MoW2VS8 (space group Pmm2) by DFT (LDA) (remark: doubtful: it includes the strain energy of another functional's geometry) → alloy formation enthalpy from the Pmm2 parent compounds W₃VS₈ and Mo₃VS₈ -1.265 meV per atom